Calculated properties

| compound | system | functional | remark | shortest N(adsorbate)-W(surface) bond length [Å] | largest change in d(N–H) from the free to the adsorbed molecule [Å] |
|---|---|---|---|---|---|
| NH$_2$(ads) on clean W(110) | associative (non-dissociative) adsorption at 0.88 nm⁻² | r2SCAN+rVV10 | at best metastable, as a reacted form is lower in r2SCAN+rVV10 | 2.17 | -0.011 |